DFT results

Crystal & Symmetry & System & Method & Result & measured \\
\hline
TlHfTe2 (0001) surface & P-3m1 & - & r²SCAN & surface energy γ 0.22 J/m² & - \\
Zr4TiN5 & R-3m & - & r²SCAN & lowest principal plasma energy 7.30 eV; plasma frequency anisotropy ωp,mid/ωp,max along the principal axes 0.99; flat-surface absorptance averaged over the solar spectrum 14 %; T_vis (daylight, 10 nm thick film) 66 %; plasmonic quality factor −ε1/ε2 at 633 nm 6.03; optical reflectance for 633 nm light 92 % & - \\
Li3MgZn & Cmcm & - & r²SCAN & V/N 17.9 Å^3/atom & - \\
BaRh6B4 & P6/mmm & - & r²SCAN & modulus of rigidity 89.2 GPa; Young's modulus (Y) 231 GPa & - \\
GdMgSn & I4/mmm & - & r²SCAN & ΔHf -0.65 eV per atom & - \\
Ta5W4 & I4/mmm & - & r²SCAN+rVV10 & magnetic moment 0.00 μB/atom & - \\
aluminium diboride & P6/mmm & - & r²SCAN & ρ_calc 3.18 g/cm³; energy relative to the most stable decomposition products 18 meV per atom; cohesion energy 5.37 eV per atom; N(EF) 0.12 per eV per atom & density = 3.19 g/cm³ (hexagonal, X-ray) \\
chalcopyrite zinc silicon diarsenide & - & temperature: 300, carriers: electrons, doping: 19 & r²SCAN's bands with HSE06's correction to the gap (with spin-orbit coupling) & calculated band gap with SOC 1.71 eV & band gap = 1.7 eV (chalcopyrite, 298 K) \\
ZrSiO4 & I41/amd & carriers: electrons & PBEsol, with the gap widened to HSE06's & electronic dielectric constant with a scissor shift to the HSE06 band gap 3.7; total (electronic + ionic) dielectric constant with the gap shifted to that of HSE06 12.5 & - \\
BaZr6O13 & P-1 & - & r²SCANh & ΔHf -3.65 eV per atom & - \\
oldhamite (calcium monosulfide) & - & - & r²SCAN+rVV10 & modulus of rigidity 44 GPa; Young's modulus (Y) 108 GPa & - \\
caesium hexafluoroantimonate & R-3 & - & optB86b-vdW & ρ_calc 4.26 g/cm³; energy relative to the most stable decomposition products -95 meV per atom & - \\